Compound, Symmetry, System, Method, Remark, Result, experiment
triclinic C13 Cd11 N26 Sr2, #2, close pair, hybrid DFT (HSE06), -, calculated largest gap near EF 3.691 eV; calculated E_gap (HOMO-LUMO) 3.691 eV; pair interaction energy (negative = attractive) 0.015 eV, -
Y3Sc2Al2N7, R-3m, -, RS-DDH+SOC, -, calculated largest gap near EF 0.940 eV; calculated E_gap (HOMO-LUMO) 0.940 eV, -
tetragonal perovskite BaTiO3, -, "S_O defect (next to 1 Ti), 8.33% S", evGW0@r²SCAN, -, calculated largest gap near EF 3.598 eV; calculated E_gap (HOMO-LUMO) 3.598 eV, "undoped BaTiO3 (tetragonal, P4mm): band gap 3.3 eV"
Pb5SnS5Te, P3m1, "Al substituting for Sn, 1 in 4", hybrid DFT (HSE06), "doubtful: the cells may differ in a second way, such as a distortion that only some of them made, so their differences needn't come from the stated change", calculated largest gap near EF 0.989 eV, -
LiNbO2, P63/mmc, "Na substituting for Li, 1 in 8", DFT (PBEsol), -, calculated largest gap near EF 1.669 eV; calculated E_gap (HOMO-LUMO) 1.669 eV, -
cubic Ga1 Mg1 Nb1 Os1, #216, "V_Os (q = 0) defect, 32-atom cell", AM05, -, calculated largest gap near EF 0.218 eV; calculated E_gap (HOMO-LUMO) 0.000 eV, -
hexagonal Bi2 Ge3 O9, #176, "C_Ge defect, 1 in 6", GW (G₀W₀@r²SCAN), -, calculated largest gap near EF 5.099 eV; calculated E_gap (HOMO-LUMO) 5.099 eV, -
monoclinic As2 Ga2 In5 P5, #8, "Zn_In defect (site 1 of 5), 1 in 15", hybrid DFT (HSE06), doubtful, calculated largest gap near EF 1.004 eV, -
hexagonal Cd3 Se1 Te2, #186, "Sb_Te defect (site 2 of 2), 1 in 12", hybrid DFT (HSE06), doubtful, calculated largest gap near EF 0.759 eV, -
Cs2Zn3S4, Ibam, -, hybrid DFT (HSE06), -, calculated largest gap near EF 3.990 eV; calculated E_gap (HOMO-LUMO) 3.990 eV, -
trigonal Ba3 Nb2 O9 Sr1, #164, "Se_Nb defect, 1 in 4", hybrid DFT (HSE06), -, calculated largest gap near EF 2.055 eV; calculated E_gap (HOMO-LUMO) 1.198 eV; total magnetization of the cell 1 μB; highest spin magnetic moment among all atomic sites 0.175 μB, -
orthorhombic Cu2 S4 Sn1 Zn1, #31, -, r²SCAN50, doubtful, calculated largest gap near EF 3.960 eV, -